compound & symmetry & case & method & remark & result \\
\hline
V$_{15}$Ru & Pm-3m & neutral vacancy on the vanadium sublattice (site 4 of 4), Ru-rich limit, 32-atom supercell & DFT-HSE06 & doubtful: it includes the strain energy of another functional's geometry & ΔE$_f$ 2.60 eV \\
Pt4Cu2Al9 & P-1 & neutral Cu-on-Pt antisite (next to 8 Al, 1 Cu and 2 Pt), 30-atom cell & OFR2 & - & D(E) averaged from about 0.4 eV below to about 0.4 eV above E$_F$ 0.216 states/eV per atom \\